Simulation summary

## amorphous oxide of In and Ga in the atomic ratio 1:2, Ga atom (bonded to 4 O at 1.83 to 1.92 Å), quenched sample no. 4, free of defects
HSE06 on r²SCAN geometries results
remark: such values missed their lab check; a learned potential made the glass
C_Q (e²qQ/h) of ⁷¹Ga: -18.6 MHz

## amorphous In-Ga-Zn-O (In:Ga:Zn = 2:3:1), Ga atom (with a share of the trapped electrons; neighbours O at 1.89, 1.91 and 2.01 Å; nearest metal Ga at 2.60 Å; 1.58 Å from the defect) at an O vacancy with one H 2.1 Å away (charge -1; as H on metal; the missing O was bonded to 1 In and 2 Ga; the metals nearest to the vacant site are Ga at 1.6 Å, Ga at 1.6 Å, In at 2.3 Å, Ga at 3.5 Å and Ga at 3.8 Å)
HSE06 on r²SCAN geometries results
remark: such values missed their lab check; a learned potential made the glass; metals trap two of the electrons, and in HSE06 such forms are almost never as stable as charge +1
C_Q (e²qQ/h) of ⁷¹Ga: -22.9 MHz
asymmetry parameter of the nuclear quadrupole interaction: 0.82

## amorphous Ga-Zn oxide (Ga:Zn = 2:1), Ga atom (bonded to 4 O; 3.03 Å from the defect) at interstitial H (charge -1; as H on metal; nearest metals Ga at 1.6 Å, Ga at 2.7 Å, Zn at 2.8 Å, Zn at 3.0 Å and Ga at 3.0 Å)
HSE06 on r²SCAN geometries results
remark: such values missed their lab check; a learned potential made the glass; usually not the lowest form at this charge; includes a lasting rearrangement of the glass; the sign means little, as η is near 1
C_Q (e²qQ/h) of ⁷¹Ga: 12.9 MHz

## amorphous oxide of In and Ga in the atomic ratio 1:1, Ga atom (neighbours O at 1.81, 1.83, 1.83 and 1.84 Å; nearest metal Ga at 3.10 Å; 2.43 Å from the defect) at interstitial H (charge +1; as a hydroxyl; nearest metals Ga at 2.4 Å, Ga at 2.5 Å, In at 2.6 Å, In at 2.6 Å and In at 2.7 Å)
LAK on r²SCAN geometries results
remark: such values missed their lab check; a learned potential made the glass; the sign means little, as η is near 1
C_Q (e²qQ/h) of ⁷¹Ga: -12.4 MHz
asymmetry parameter of the nuclear quadrupole interaction: 0.98

## amorphous In-Ga oxide (In:Ga = 1:5), Ga atom (bonded to 4 O at 1.83 to 1.86 Å) (the 3rd highest in coupling of 3 such), defect-free, quenched sample 3
DFT-r2SCAN results
remark: such values missed their lab check; a learned potential made the glass
C_Q (e²qQ/h) of ⁷¹Ga: 8.2 MHz
asymmetry parameter of the nuclear quadrupole interaction: 0.54

## amorphous Ga-Zn oxide (Ga:Zn = 5:1), Ga atom (bonded to 4 O at 1.83 to 1.85 Å), defect-free, quenched sample 8
DFT-r2SCAN results
remark: such values missed their lab check; a learned potential made the glass
C_Q (e²qQ/h) of ⁷¹Ga: -18.6 MHz
asymmetry parameter of the nuclear quadrupole interaction: 0.05

## non-crystalline Ga<sub>2</sub>O<sub>3</sub>, Ga atom (bonded to 4 O at 1.84 to 1.90 Å), quenched sample no. 6, free of defects
HSE06 on r²SCAN geometries results
remark: such values missed their lab check; a learned potential made the glass
C_Q (e²qQ/h) of ⁷¹Ga: -19.2 MHz

## amorphous oxide of Ga and Zn in the atomic ratio 1:1, Ga atom (bonded to 4 O; 2.50 Å from the defect) at interstitial H (charge -1; as a hydroxyl; nearest metals Zn at 2.4 Å, Ga at 2.5 Å, Ga at 2.6 Å, Zn at 2.6 Å and Ga at 2.9 Å)
HSE06 on r²SCAN geometries results
remark: such values missed their lab check; a learned potential made the glass; metals trap two of the electrons; the sign means little, as η is near 1
C_Q (e²qQ/h) of ⁷¹Ga: 18.9 MHz

## amorphous In-Ga-Zn-O (In:Ga:Zn = 3:2:1), Ga atom (neighbours O at 1.80, 1.88 and 2.01 Å; H at 1.57 Å; nearest metal In at 3.18 Å; 1.57 Å from the defect) at an O vacancy holding one H (charge -1; as H on metal; the missing O was bonded to 1 In, 1 Ga and 2 Zn; nearest metals Ga at 1.8 Å, Zn at 2.1 Å, In at 2.4 Å, Zn at 2.7 Å and Ga at 3.2 Å)
HSE06 on r²SCAN geometries results
remark: such values missed their lab check; a learned potential made the glass; it may ionize in a larger cell; metals trap two of the electrons, and in HSE06 such forms are almost never as stable as charge +1; the sign means little, as η is near 1
C_Q (e²qQ/h) of ⁷¹Ga: -27.3 MHz
asymmetry parameter of the nuclear quadrupole interaction: 0.93

## amorphous In-Ga-Zn oxide (In:Ga:Zn = 1:4:1), Ga atom (bonded to 4 O at 1.85 to 1.90 Å), defect-free, quenched sample 5
HSE06 on r²SCAN geometries results
remark: such values missed their lab check; a learned potential made the glass; the sign means little, as η is near 1
C_Q (e²qQ/h) of ⁷¹Ga: 13.6 MHz

## amorphous oxide of In and Ga in the atomic ratio 2:1, Ga atom (bonded to 4 O; 3.66 Å from the defect) at an O vacancy (charge 0; the missing O was bonded to 1 In and 2 Ga; nearest metals Ga at 1.7 Å, Ga at 2.0 Å, In at 2.4 Å, In at 2.9 Å and Ga at 3.7 Å)
DFT-r2SCAN results
remark: such values missed their lab check; a learned potential made the glass; it may ionize in a larger cell
C_Q (e²qQ/h) of ⁷¹Ga: -15.3 MHz
asymmetry parameter of the nuclear quadrupole interaction: 0.84

## amorphous In-Ga-Zn-O (In:Ga:Zn = 1:2:1), Ga atom (bonded to 4 O at 1.83 to 1.90 Å), quenched sample no. 6, free of defects
DFT-r2SCAN results
remark: such values missed their lab check; a learned potential made the glass
C_Q (e²qQ/h) of ⁷¹Ga: 14.5 MHz
asymmetry parameter of the nuclear quadrupole interaction: 0.87

## amorphous In-Ga-Zn-O (In:Ga:Zn = 1:3:6), Ga atom (bonded to 4 O; 3.49 Å from the defect) at interstitial H (charge +1; as a hydroxyl; nearest metals Zn at 2.3 Å, Zn at 2.4 Å, Zn at 2.5 Å, Ga at 2.8 Å and Zn at 2.8 Å)
LAK on r²SCAN geometries results
remark: such values missed their lab check; a learned potential made the glass
C_Q (e²qQ/h) of ⁷¹Ga: 10.5 MHz

## amorphous In-Ga-Zn-O (In:Ga:Zn = 1:3:2), Ga atom (bonded to 5 O at 1.85 to 2.33 Å), quenched sample no. 8, free of defects
HSE06 on r²SCAN geometries results
remark: such values missed their lab check; a learned potential made the glass
C_Q (e²qQ/h) of ⁷¹Ga: 10.8 MHz

## amorphous oxide of Ga and Zn in the atomic ratio 1:5, Ga atom (bonded to 4 O; 3.23 Å from the defect) at interstitial H (charge +1; as a hydroxyl; nearest metals Zn at 2.4 Å, Ga at 2.5 Å, Zn at 2.6 Å, Zn at 2.6 Å and Zn at 2.8 Å)
HSE06 on r²SCAN geometries results
remark: such values missed their lab check; a learned potential made the glass; includes a lasting rearrangement of the glass
C_Q (e²qQ/h) of ⁷¹Ga: -5.0 MHz